Computed values

[DFT-r2SCAN] DyNiGe₂ (Cmcm, No. 63): shear modulus = 45.6 GPa, Young's modulus = 120 GPa, Poisson ratio = 0.32, density = 8.72 g/cm³, hydrostatic bulk modulus = 111 GPa, universal anisotropy index = 0.48